Calculated properties

hcp Ru(10-10) with one adsorbed Cl atom per cell, cut with its top layer 0.78 Å above the next, 92 Å² surface cell by r²SCAN + Boltzmann transport (remark: this method missed its lab check) -> diffuseness 1 - p of electron scattering (share of drift momentum lost, 0 if specular) 0.630, added resistivity times thickness per surface of a thick film (averaged over current directions) 4.26 μΩ cm nm, added resistivity times thickness per surface of a thick film (current along [1-210]) 5.28 μΩ cm nm, added resistivity times thickness per surface of a thick film (current along [0001]) 3.23 μΩ cm nm, diffuse-scattering cross-section per defect 16.2 Å², rise in resistivity times thickness over the clean surface's, scaled to one defect per nm² 1.10 μΩ cm nm
amorphous SiO2 with 4.1 OH per nm², band of the O-H stretch of hydrogen-bonded OH bonded to Si (the lower in wavenumber of 2 such; one mode per cell) at the reacting site before the step O-H* + SiMe3(NMe2) → O-SiMe2(NMe2)* + CH4, 1.5 nm² cell by rev-vdW-DF2 (remark: such values missed their lab check in r2SCAN+rVV10; one small patch, and a learned potential made the glass) -> harmonic wavenumber 3288 cm-1